First-principles data

Within DFT-PBEsol, Zr substituting for In (site 2 of 2) in InSb-IV in Cmcm (1 in 12) is found to have an energy of substitution of -0.80 eV.

the SnAgCsCl6(11-20) surface in #149 (thickness t = 10.2 Å) was studied in DFT (LDA), where its ionization potential (IP) equals 6.43 eV.

The (101) surface of Fe3B2 in P4/mbm (5.0 Å film) was studied in DFT-HSE06, where its computed VBM–CBM gap equals 0.00 eV.

Within DFT-r2SCAN, Y21Se12Cl2 in #2 (dopant pair: middle) is found to have a density of states within about 0.4 eV of the Fermi energy of 0.673 states/eV per atom and an E(pair) − E(isolated defects) of 0.084 eV.